When CdGa4P4Se (R3m, #160) is calculated with r2SCAN+D3(BJ)-ATM (remark: doubtful), the electron effective mass is 0.18 m₀. We ran DFT-r2SCAN on CaYPS (R3m, #160) and found that its electron effective mass is 0.32 m₀. When Mg2CdZnTe4 (I-4, #82) is calculated with DFT (LDA), the electron effective mass is 0.11 m₀. We ran DFT-PBEsol on Ca2CrMoO8 (I-4m2, #119) and found that its electron effective mass is 1.72 m₀.